Computed values

HSE06 with spin-orbit coupling gives YbGaAlSe2S2 (space group P4) an Eg (HSE06+SOC) of 1.72 eV, a spin splitting at the top of the valence band with the HSE06 hybrid functional of 20 meV, a HSE06 linear spin-splitting constant α_VBM of 0.07 eV Å, a Rashba character of the spin texture around the valence band maximum in HSE06 of 0.00 %, a fraction of the valence-band-edge spin texture along a single axis (HSE06) of 100 % and an overall single-axis fraction of the VBM spin texture (HSE06) of 81 %.